According to r2SCAN with semicore states, a Zn atom (bonded to 4 O at 1.92 to 2.03 Å) (the higher in coupling of 2 such) in low-density amorphous InGaZnO$_{4}$ (5.53 g/cm³) (defect-free, quenched sample 2) (remark: such values missed their lab check; a learned potential made the glass; the sign means little, as η is near 1) has a ⁶⁷Zn C_Q of 22.7 MHz.